Crystal  Space group  Case  Functional  Length of the most stretched Ge–Ge bond at 12.5% tensile strain [Å]  Length of the most stretched Ge–Ge bond at 15% tensile strain [Å]  Length of the most stretched Ge–Ge bond at 17.5% tensile strain [Å]  Length of the most stretched Ge–Ge bond at 20% tensile strain [Å]  Length of the most stretched Ge–Ge bond at 22.5% tensile strain [Å]
Ge  Fd-3m, no. 227  [111] tensile deformation with full transverse and shear relaxation  DFT (r2SCAN)  2.707  2.771  2.850  2.932  3.060